NbMnCoAl (F-43m) by DFT (PBEsol) → bulk modulus 220 GPa
Sc₂CS (P3m1) by PET-OMAD-S (machine-learned potential) (remark: without LO-TO splitting) → highest zone-center phonon 647 cm-1